Simulation summary

Calculations on the (100) face of CaSrO<sub>4</sub> (I422) (slab thickness = 4.9 Å) with PBE yield a conduction band minimum below the vacuum level of 1.7 eV. With PBE+D3, we obtain for the (110) surface of AgPS3 (C2/m) (5.7 Å film) a conduction band minimum below the vacuum level of 4.2 eV. With PBEsol, we obtain for the (11-20) face of InGaZnO<sub>4</sub> (R3m) (slab thickness = 5.0 Å) a conduction band minimum below the vacuum level of 4.9 eV. With HSE06@PBE, we obtain for the (11-20) face of YInN<sub>2</sub> (R-3m) (slab thickness = 6.9 Å) a conduction band minimum below the vacuum level of 3.4 eV. With LDA, we obtain for the (100) face of Sr<sub>2</sub>ScVO<sub>6</sub> (I4/m) (slab thickness = 5.5 Å) a conduction band minimum below the vacuum level of 3.6 eV. With rSCAN, we obtain for a sheet of Ga<sub>4</sub>Te<sub>2</sub>SeS (remark: doubtful) a conduction band minimum below the vacuum level of 4.0 eV. Calculations on the (11-20) face of Ag<sub>2</sub>LiCl<sub>2</sub>Br (P3m1) (slab thickness = 5.8 Å) with HSE06 yield a conduction band minimum below the vacuum level of 4.0 eV. Calculations on the (10-10) face of HfTa<sub>2</sub>O<sub>6</sub> (P-3m1) (slab thickness = 6.3 Å) with r²SCAN yield a conduction band minimum below the vacuum level of 4.8 eV. Calculations on a sheet of Zr<sub>4</sub>S<sub>4</sub>TeSe<sub>3</sub> with PBEsol yield a conduction band minimum below the vacuum level of 5.1 eV. Calculations on the (001) face of scheelite-type ZrGeO<sub>4</sub> (slab thickness = 10.7 Å) with PBE yield a conduction band minimum below the vacuum level of 3.9 eV. Calculations on the (11-20) face of In<sub>2</sub>Ga<sub>2</sub>AlSb<sub>5</sub> (R3m) (slab thickness = 9.0 Å) with BLYP yield a conduction band minimum below the vacuum level of 3.4 eV. With RPBE, we obtain for the (001) face of ScAlO<sub>3</sub> (C2/m) (slab thickness = 12.8 Å) a conduction band minimum below the vacuum level of 2.0 eV. With HSE06@PBE, we obtain for the (0001) face of hexagonal Na<sub>3</sub>Sb (P6<sub>3</sub>/mmc) (slab thickness = 4.8 Å) a conduction band minimum below the vacuum level of 2.0 eV. When Na3Sb (P63/mmc) is measured, the electron affinity is 2.1 eV. With PBEsol, we obtain for the (10-10) surface of AcN (P63mc) (7.3 Å film) a conduction band minimum below the vacuum level of 1.9 eV. With PBE+D3(BJ), we obtain for the (0001) face of A-type La<sub>2</sub>O<sub>3</sub> (slab thickness = 6.2 Å) a conduction band minimum below the vacuum level of 1.8 eV. Experiment gives La2O3 (P-3m1) an electron affinity of 1.9 eV. Calculations on the (100) face of Hg<sub>2</sub>ZnTeS<sub>2</sub> (Imm2) (slab thickness = 8.6 Å) with HSE06 yield a conduction band minimum below the vacuum level of 4.0 eV. Calculations on a sheet of SnPtS4 (P2/m) (2 layers) with PBE+D3(BJ) yield a conduction band minimum below the vacuum level of 4.9 eV. Calculations on a (001) film of SrTe (~13 Å thick) with HSE06@PBE yield a conduction band minimum below the vacuum level of 2.3 eV. With r²SCAN, we obtain for a sheet of SnPb3O4 (I4mm) (1 layer) (remark: doubtful) a conduction band minimum below the vacuum level of 2.4 eV. With PBEsol, we obtain for the (11-20) face of 15R-ZnS (slab thickness = 3.8 Å) a conduction band minimum below the vacuum level of 3.2 eV. When ZnS (zincblende, F-43m) is measured, the electron affinity is 3.9 eV. With SCAN, we obtain for the (111) face of Mg<sub>2</sub>OsH<sub>6</sub> (Fm-3m) (slab thickness = 15.3 Å) a conduction band minimum below the vacuum level of 1.6 eV. With HSE06, we obtain for a sheet of Sn3GeS5Se3 (remark: doubtful) a conduction band minimum below the vacuum level of 5.1 eV. With HSE06@PBE, we obtain for a sheet of 3R-MoS<sub>2</sub> (3-layer) (remark: doubtful) a conduction band minimum below the vacuum level of 3.8 eV. In the lab, MoS2 (P63/mmc) shows an electron affinity of 4 eV. Calculations on the (001) face of ZnWO<sub>4</sub> (P2/c) (slab thickness = 10.0 Å) with r²SCAN yield a conduction band minimum below the vacuum level of 4.6 eV. Calculations on the (11-20) face of In<sub>2</sub>GaPAs<sub>2</sub> (P3m1) (slab thickness = 4.2 Å) with LDA yield a conduction band minimum below the vacuum level of 3.8 eV. Calculations on the (010) surface of LaTaO4 (Cmc21) (7.5 Å film) with PBE yield a conduction band minimum below the vacuum level of 3.0 eV. With PBEsol, we obtain for a (100) film of NaHS (roughly 11 angstroms thick, using the ordered phase's crystallographic axes, outermost sodium atoms replaced by lithium) a conduction band minimum below the vacuum level of 2.7 eV. With r2SCAN+D3(BJ), we obtain for the (100) face of low cristobalite (SiO<sub>2</sub>) (slab thickness = 10.1 Å) a conduction band minimum below the vacuum level of 4.2 eV. Experimentally, SiO2 (amorphous) has an electron affinity of 0.9 eV (300 K, approximate). With PBEsol, we obtain for the (010) surface of Y4InN5 (Immm) (4.8 Å film) a conduction band minimum below the vacuum level of 2.3 eV. Calculations on the (11-20) face of AlBN<sub>2</sub> (P3m1) (slab thickness = 7.1 Å) with WC yield a conduction band minimum below the vacuum level of 2.5 eV. With LAK, we obtain for the (100) face of HfO<sub>2</sub> (P4<sub>2</sub>/nmc) (slab thickness = 8.9 Å) a conduction band minimum below the vacuum level of 1.7 eV. In experiments on HfO2 (phase not stated), the electron affinity is 2.7 eV. Calculations on the (10-10) face of MgZnO<sub>2</sub> (R-3m) (slab thickness = 5.3 Å) with RPBE+D3 yield a conduction band minimum below the vacuum level of 3.6 eV.